Computed values

Formula; Space group; Case; Theory; Remark; Result
In1 Ni2 Y1; Pmma, no. 51; -; hybrid DFT (HSE06); -; DOS within ~0.4 eV of EF 0.460 states/eV per atom
Nb5 Ta2 V5; P2/m, no. 10; 1 + 1 superlattice; SOGGA; -; DOS within ~0.4 eV of EF 1.471 states/eV per atom
CaTlSCl; -; sheet, two layers, parallel, Tl over Cl; r²SCAN+rVV10; doubtful; EA 5.97 eV
K2Na2PoTe; P4/nmm; 2 + 2 superlattice; hybrid DFT (HSE06); -; ΔEf -1.06 eV atom⁻¹
TaTiIr10; Pmmm; 1 + 1 superlattice; DFT (r2SCAN); -; cell volume per atom 14.6 Å^3/atom
Ba2 Cu1 Ge3 Zn4; P4̄m2, no. 115; -; DFT (r2SCAN); -; DOS within ~0.4 eV of EF 0.333 states/eV per atom
BaLiCuO2; P-4m2; 2 + 2 superlattice; hybrid DFT (HSE06); -; cell volume per atom 16.3 Å^3/atom
Mg4ZnSiAl4; Pmmm; 1 + 1 superlattice; DFT (PBEsol); doubtful: the k-mesh, or the interpolation on it, may be too coarse; "lattice parameter a 2.944 Å; b-axis lattice constant 4.378 Å; length of lattice vector c 13.94 Å"
Fe2 Ir1 Rh1 Ti4; P4/mmm, no. 123; 1 + 1 superlattice; DFT (PBEsol); -; ΔEf -0.63 eV atom⁻¹
Cd3 Mg1 S2 Se2; R3m, no. 160; 2 + 2 superlattice; DFT (r2SCAN); -; conduction-band effective mass 0.15 m₀
Nb2Al3Pt3; Pmmm; 1 + 1 superlattice; hybrid DFT (HSE06); -; ΔEf -0.70 eV atom⁻¹
Au1 Cu2 S2; I4/mmm, no. 139; -; DFT (r2SCAN); -; cell volume per atom 17.1 Å^3/atom
Ge1 S2 Se2 Si1; C2/m, no. 12; 2 + 2 superlattice; PET-OMat-S+D3(BJ) (machine-learned potential); -; ΔEf -0.42 eV atom⁻¹
cubic CaGeO₃ perovskite; -; -; DFT (PBEsol); -; conduction-band effective mass 0.20 m₀
Ag4 Ge1 S2 Si1 Te4; Cm, no. 8; 1 + 1 superlattice; PET-OMat-S (machine-learned potential); -; ΔEf -0.13 eV atom⁻¹
WV4; I4/m; -; MACE-MPA-0 (machine-learned potential); -; cell volume per atom 13.9 Å^3/atom
AuAlZn; P4/mmm; 2 + 2 superlattice; optPBE-vdW; -; cell volume per atom 19.0 Å^3/atom
Al2Ga2Se3STe2; Cm; 1 + 1 superlattice; DFT (PBEsol); -; conduction-band effective mass 0.30 m₀
HfZrC2; P63/mmc; -; DFT (r2SCAN); -; DOS within ~0.4 eV of EF 0.164 states/eV per atom
Cu1 Li1 S3 Si1; P1, no. 1; 1 + 1 superlattice; SevenNet-0 (machine-learned potential); -; cell volume per atom 18.5 Å^3/atom
Au1 Ga1 Ni1 Pt1; P4/nmm, no. 129; 1 + 1 superlattice; PBEsol+SOC; -; DOS within ~0.4 eV of EF 0.660 states/eV per atom
Co2 Ge1 Mn2 Si1; P3̄m1, no. 164; 2 + 2 superlattice; DFT (PBEsol); -; net spin moment 0.88 Bohr magnetons per atom
Ge1 La2 Si1 Ti1 Zr1; P222₁, no. 17; 1 + 1 superlattice; DFT (r2SCAN); -; avg. distance from Ge to its 4 NNs 2.808 Å
ZnCdAs4; P2221; 2 + 2 superlattice; OFR2; -; hole conductivity effective mass (directional harmonic mean) 0.216 m₀
Cd1 Co1 In1 Ni1; F4̄3m, no. 216; -; DFT (PBEsol); not the ground state; cell volume per atom 14.6 Å^3/atom
Ga4Se4TeS; Imm2; 1 + 1 superlattice; DFT (PBEsol); -; conduction-band effective mass 0.41 m₀
La2Au2AlInGa4; Pmm2; 1 + 1 superlattice; hybrid DFT (HSE06); -; cell volume per atom 21.4 Å^3/atom
Cu2GeSe3; Cc; -; DFT (PBEsol); -; avg. distance from Cu to its 4 NNs 2.382 Å
B1 C1 Co1 Sc1; Pmm2, no. 25; 1 + 1 superlattice; DFT (PBEsol); -; "crystallographic density Dx 4.904 g/cc; average nearest-neighbor distance ⟨dNN⟩ 1.839 Å; lattice parameter a 3.228 Å; b-axis lattice constant 4.577 Å; length of lattice vector c 5.807 Å; average distance between each C atom and its closest neighbour 1.376 Å"
V4MnCrAl2; Pmmm; 2 + 2 superlattice; DFT (PBEsol); -; cell volume per atom 12.6 Å^3/atom
Zr2Nb2AlGa; P4/nmm; 2 + 2 superlattice; DFT (r2SCAN); -; theoretical band gap Eg 0.00 eV
Co2 Hf4 Ni1 Pt1; Pm, no. 6; 1 + 1 superlattice; N12; doubtful: it includes the strain energy of another functional's geometry; ΔEf -0.62 eV atom⁻¹